Calculated properties

According to r²SCAN+U, orthorhombic Yb2Fe3O7 (ytterbium iron oxide) (No. 36) has a formation energy of -2.41 eV per atom.

At the r2SCAN level, monoclinic YCu3Si2 (yttrium copper silicide) (No. 12) shows a bulk modulus of 124 GPa.

At the HSE06 level, monoclinic LiFe(CO3)(SO4) (No. 4) shows a calculated band gap of 3.33 eV.

At the r2SCAN level, Ti2NiB2 (Cmmm) (remark: metallic, and in good metals electrons carry most of the heat) shows a bulk over shear modulus of 1.41, a longitudinal sound speed of 8.61 km/s, a transverse sound speed of 5.19 km/s, a mean sound speed of 5.74 km/s, a Debye temperature of 782 K and a minimum lattice thermal conductivity of 2.2 W/(m K).

At the r2SCAN level, monoclinic Sr8Mn3N9 (strontium manganese nitride) (No. 14) shows an electrons per atom (filled shells, Mn 3d) of 5.3, a band centre from the valence band top (filled shells, Mn 3d) of -3.23 eV, an electrons per atom (filled shells, N 2p) of 4.4 and a band centre from the valence band top (filled shells, N 2p) of -3.30 eV.

At the r²SCAN+U level, monoclinic CsTiW2O8 (cesium titanium tungsten oxide) (No. 12) shows a nearest neighbours (W–O) of 1.74 Å, a nearest neighbours (Ti–O) of 1.99 Å and a nearest neighbours (Cs–O) of 3.23 Å.

At the r²SCAN+U level, Ba2AlMoO6 (I4/mmm) shows an electrons per atom (filled shells, Ba 5p) of 5.9, a band centre from the valence band top (filled shells, Ba 5p) of -11.34 eV, an electrons per atom (filled shells, Al 3p) of 0.7, a band centre from the valence band top (filled shells, Al 3p) of -5.37 eV, an electrons per atom (filled shells, Mo 4d) of 3.6 and a band centre from the valence band top (filled shells, Mo 4d) of -4.83 eV.

At the r2SCAN level, monoclinic Zr2Pt2SnGe (zirconium platinum tin germanide) (No. 6) shows an elastic constant (C44) of 70.3 GPa, an elastic constant (C55) of 63.3 GPa, an elastic constant (C66) of 62.7 GPa, an elastic constant (C15) of 0.1 GPa, an elastic constant (C25) of 10.8 GPa and an elastic constant (C35) of -10.8 GPa.